crystal; symmetry; case; functional; remark; result
HfZrS2Se2; C2/m, monoclinic; 2D slab, number of layers: 2; SCAN+rVV10; -; ionization potential 6.22 eV
LaRuPdSi2(100) slab; I-4m2, tetragonal; 6.2 Å slab; r²SCAN+SOC; -; work function 3.82 eV
Co2Ni3As2; -; thin film exposing the (010) face, ca. 11 Å thick, in the ordered crystal's own setting, outermost Co sites occupied by Fe; DFT-r2SCAN; -; "density of states within about 0.2 eV of the Fermi level 0.622 states/eV per atom; spin polarisation near the Fermi level -24.33 %; largest spin moment on one atom 2.950 μB"
Mo2V2S7Se; P1, triclinic; W dopant on a Mo site (next to 5 S and 1 Se), 1/4 substitution; HSE06+D3(BJ); doubtful: the cells may differ in a second way, such as a distortion that only some of them made, so their differences needn't come from the stated change; density of states within about 0.4 eV of the Fermi level 0.191 states/eV per atom
TiF2; Fm-3m; -; DFT-HSE06; -; largest spin moment on one atom 1.780 μB
InGaAl2Sb4; P-42m; -; DFT-HSE06; -; density of states within about 0.4 eV of the Fermi level 0.352 states/eV per atom
Zn2Si33C35; P1, triclinic; pair in the middle configuration; optPBE-vdW; doubtful: the moment doesn't fit the electron count, so bands are partly filled on this k-mesh; "net spin moment of the cell 1.28 μB; largest spin moment on one atom 0.171 μB"
Sr5Ag3; Fmmm; -; r²SCAN+SOC; -; density of states within about 0.4 eV of the Fermi level 0.676 states/eV per atom
FeAuZn; P4/nmm; (110) surface, 8.3 Å film; DFT-r2SCAN; -; work function 4.77 eV
HfZrMo4O16; Pm, monoclinic; -; DFT-r2SCAN; -; formation energy -2.60 eV per atom
MgZr3Pt2PdIn2; Amm2; (010) surface, 6.5 Å film; DFT-HSE06; -; work function 4.03 eV
In2Ga2Al2AsSb5; P1, triclinic; -; DFT-PBEsol; -; energy of mixing from Ga4Al2AsSb5 and In4Al2AsSb5 in the C2 structure 7.733 meV/atom
Ga5N2PAs2(11-20) slab; R3m, rhombohedral; 7.3 Å slab; WC; -; calculated band gap 0.99 eV
TaWSe3Te; P3m1, trigonal; neutral Se on the Ta site (next to 6 Se), supercell of 36 atoms; DFT (LDA); doubtful: the cells may differ in a second way, such as a distortion that only some of them made, so their differences needn't come from the stated change; density of states within about 0.4 eV of the Fermi level 0.272 states/eV per atom
Ti6NbMoCo4; I4/mmm, tetragonal; -; MACE-MPA-0 (machine-learned potential); -; volume 14.3 Å³ per atom
WMoCr; P3m1; neutral W vacancy (14-fold site), 36-atom cell, from the pure elements; DFT (LDA); doubtful: it includes the strain energy of another functional's geometry; formation energy 3.92 eV
TiCuAl2(11-20) slab; R-3m, rhombohedral; 5.6 Å slab; HISS; -; density of states within about 0.2 eV of the Fermi level 0.355 states/eV per atom
TiGeO4(110) slab; C2/m, monoclinic; 3.5 Å slab; r²SCAN+D3(BJ); -; surface energy 0.77 J/m²
LiLuS2; I41/amd, tetragonal; -; MACE-MPA-0 (machine-learned potential); -; volume 19.4 Å³ per atom
Hf2TaNbO8; Cmm2, orthorhombic; neutral O vacancy defect (site 4 of 4), supercell of 24 atoms; DFT-r2SCAN; -; "mean outward shift of the defect site's first shell of neighbours -0.342 Å; largest shift of a host atom 0.610 Å"
ZrTiSeTe3; Pm, monoclinic; Fe dopant on a Ti site, Fe doping level: 25%; DFT-HSE06; -; "net spin moment of the cell 4.948 μB; largest spin moment on one atom 3.818 μB"
BaSrO2; P4/mmm, tetragonal; -; DFT-PBEsol; -; "elastic constant C44 42.20 GPa; Poisson's ratio (Hill average) 0.270; longitudinal speed of sound in a polycrystal 5.069 km/s; transverse speed of sound in a polycrystal 2.846 km/s; elastic Debye temperature 354.1 K"
Ba2LaAu(110) slab; P4mm, tetragonal; 11.1 Å slab; DFT-HSE06; doubtful: it includes the strain energy of another functional's geometry; surface energy 0.39 J/m²
CrNiN2; I-42d, tetragonal; -; DFT (LDA); doubtful: it includes the strain energy of another functional's geometry; formation energy -0.67 eV per atom